(10-11) InScO surface (R-3m), film 11.8 angstroms in thickness | HSE | work function: 3.40 eV
Sn2PtPdS8 (P-1) | HSE06+D3(BJ) | heat of formation: -0.51 eV per atom
(101) Ga4Ti2La surface (I4/mmm), film 12.7 angstroms in thickness | mBEEF (remark: doubtful: it includes the strain energy of another functional's geometry) | surface energy: 1.28 J m⁻²
Ag2CoY8 (C2/m) | WC | heat of formation: -0.15 eV per atom
SrPdMnGe2 (I-4m2), neutral Pd-on-Ge antisite, 25-atom cell, from the pure elements | SevenNet-l3i5 (machine-learned potential) | defect formation energy: 0.40 eV
Pt2Nb2S7Br (Cm), near pair | HSE06+D3(BJ) (remark: doubtful: it includes the strain energy of another functional's geometry) | pair interaction energy (negative = attractive): 1.040 eV
InSb3S2Te4 (P1), neutral Te vacancy (next to 1 S, 3 Sb and 2 Te), supercell of 30 atoms | HSE06+D3(BJ) | calculated largest spacing between adjacent energy levels near the Fermi level: 0.448 eV | calculated occupied-unoccupied gap: 0.000 eV
AlZn4 (C2/m) | PET-OMAD-S (machine-learned potential) | bulk elastic modulus: 83 GPa